NMe3 adsorbed on bare NiAl(110), undissociated, 1.08 molecules/nm² | r²SCAN+rVV10 | E_def,surf: 0.19 eV | deformation energy of the adsorbate: 0.06 eV | interaction energy of the deformed adsorbate and surface: -1.36 eV | ΔE_c,nl on adsorption (nonlocal dispersion term): -0.35 eV
AlMe2(OiPr) adsorbed on Si(100)-(2×1), with one F on each dimer atom, undissociated, 0.85 molecules/nm² | r²SCAN+rVV10 (remark: at best metastable, as a reacted form is lower in r2SCAN+rVV10) | E_def,surf: 2.19 eV | deformation energy of the adsorbate: 1.19 eV | interaction energy of the deformed adsorbate and surface: -4.66 eV | ΔE_c,nl on adsorption (nonlocal dispersion term): -0.53 eV
Si(nPr)(OMe)3 adsorbed on bare W(110), undissociated, 0.67 molecules/nm² | r²SCAN+rVV10 (remark: partly dissociated, with a bond stretched by over 18%; at best metastable, as a reacted form is lower in r2SCAN+rVV10) | E_def,surf: 0.29 eV | deformation energy of the adsorbate: 4.23 eV | interaction energy of the deformed adsorbate and surface: -6.91 eV | ΔE_c,nl on adsorption (nonlocal dispersion term): -0.96 eV
acetylacetone (enol) adsorbed on amorphous Si3N4 with 4.3 NH2 and 4.3 NH per nm², undissociated, 0.86 molecules/nm² | r²SCAN+rVV10 (remark: one small patch, and a learned potential made the glass; the surface is metastable, as it has a lower form) | E_def,surf: 0.05 eV | deformation energy of the adsorbate: 0.01 eV | interaction energy of the deformed adsorbate and surface: -0.76 eV | ΔE_c,nl on adsorption (nonlocal dispersion term): -0.37 eV
SiMe2(NMe2)2 adsorbed on bare α-Al2O3(0001), undissociated, 0.73 molecules/nm² | r²SCAN+rVV10 (remark: at best metastable, as a reacted form is lower in r2SCAN+rVV10) | E_def,surf: 1.09 eV | deformation energy of the adsorbate: 1.18 eV | interaction energy of the deformed adsorbate and surface: -4.78 eV | ΔE_c,nl on adsorption (nonlocal dispersion term): -0.71 eV
CO2 precursor or reactant on a fluorinated monoclinic ZrO2(-111) surface with 18.0 fluorine atoms per nm², undissociated, 0.75 molecules/nm² | r²SCAN+rVV10 (remark: the surface is metastable, as it has a lower form) | E_def,surf: 0.14 eV | deformation energy of the adsorbate: 0.01 eV | interaction energy of the deformed adsorbate and surface: -0.53 eV | ΔE_c,nl on adsorption (nonlocal dispersion term): -0.19 eV | change in zero-point energy upon adsorption: 0.03 eV | harmonic wavenumber of the highest-frequency adsorbate mode: 2422 cm^-1
W(CO)6 adsorbed on monolayer MoS2 (freestanding), undissociated, 0.72 molecules/nm² | r²SCAN+rVV10 | E_def,surf: 0.00 eV | deformation energy of the adsorbate: 0.01 eV | interaction energy of the deformed adsorbate and surface: -0.38 eV | ΔE_c,nl on adsorption (nonlocal dispersion term): -0.32 eV
Sn(NMe2)4 adsorbed on AlN(0001), with NH2 on three in four of the top Al atoms and NH3 on the rest, undissociated, 1.00 molecules/nm² | r²SCAN+rVV10 (remark: the slab has an unscreened polarization field) | E_def,surf: 0.02 eV | deformation energy of the adsorbate: 0.03 eV | interaction energy of the deformed adsorbate and surface: -0.76 eV | ΔE_c,nl on adsorption (nonlocal dispersion term): -0.54 eV
ZnEt2 adsorbed on bare hexagonal La2O3(0001), undissociated, 0.83 molecules/nm² | r²SCAN+rVV10 | E_def,surf: 0.11 eV | deformation energy of the adsorbate: 0.37 eV | interaction energy of the deformed adsorbate and surface: -1.65 eV | ΔE_c,nl on adsorption (nonlocal dispersion term): -0.46 eV
In(NMe2)3 adsorbed on bare amorphous InGaZnO4, undissociated, 0.86 molecules/nm² | r²SCAN+rVV10 (remark: one small patch, and a learned potential made the glass) | E_def,surf: 1.55 eV | deformation energy of the adsorbate: 1.99 eV | interaction energy of the deformed adsorbate and surface: -8.30 eV | ΔE_c,nl on adsorption (nonlocal dispersion term): -0.95 eV
Ga(iPr)3 adsorbed on α-cristobalite SiO2(101) with 4.9 single silanols per nm², undissociated, 0.61 molecules/nm² | r²SCAN+rVV10 | E_def,surf: 0.14 eV | deformation energy of the adsorbate: 0.10 eV | interaction energy of the deformed adsorbate and surface: -1.31 eV | ΔE_c,nl on adsorption (nonlocal dispersion term): -0.49 eV
WF6 adsorbed on GaN(0001) with OH on 3/4 of the top Ga atoms and H2O on the remaining 1/4, undissociated, 0.95 molecules/nm² | r²SCAN+rVV10 (remark: the slab has an unscreened polarization field; the surface is metastable, as it has a lower form; a bond of the surface opens) | E_def,surf: 2.98 eV | deformation energy of the adsorbate: 3.60 eV | interaction energy of the deformed adsorbate and surface: -8.30 eV | ΔE_c,nl on adsorption (nonlocal dispersion term): -0.42 eV
atomic O adsorbed on fluorinated rutile SnO2(110), with 4.7 terminal F and 4.7 bridging F per nm², surface coverage 0.78 /nm² | r²SCAN+rVV10 | E_def,surf: 1.67 eV | interaction energy of the deformed adsorbate and surface: -2.33 eV | ΔE_c,nl on adsorption (nonlocal dispersion term): -0.14 eV | change in zero-point energy upon adsorption: 0.09 eV | harmonic wavenumber of the highest-frequency adsorbate mode: 936 cm^-1
PhSH adsorbed on diamond(100)-(2×1), with one H on each dimer atom, undissociated, 0.99 molecules/nm² | r²SCAN+rVV10 | E_def,surf: 0.00 eV | deformation energy of the adsorbate: 0.00 eV | interaction energy of the deformed adsorbate and surface: -0.52 eV | ΔE_c,nl on adsorption (nonlocal dispersion term): -0.40 eV
Hf(OEt)4 adsorbed on bare Ru(0001), undissociated, 0.63 molecules/nm² | r²SCAN+rVV10 | E_def,surf: 0.26 eV | deformation energy of the adsorbate: 2.61 eV | interaction energy of the deformed adsorbate and surface: -6.26 eV | ΔE_c,nl on adsorption (nonlocal dispersion term): -1.34 eV
PH3 on an initially clean (100) surface of MgO, undissociated, 0.71 molecules/nm² | r²SCAN+rVV10 | E_def,surf: 0.02 eV | deformation energy of the adsorbate: 0.01 eV | interaction energy of the deformed adsorbate and surface: -0.37 eV | ΔE_c,nl on adsorption (nonlocal dispersion term): -0.13 eV | change in zero-point energy upon adsorption: 0.05 eV | harmonic wavenumber of the highest-frequency adsorbate mode: 2413 cm^-1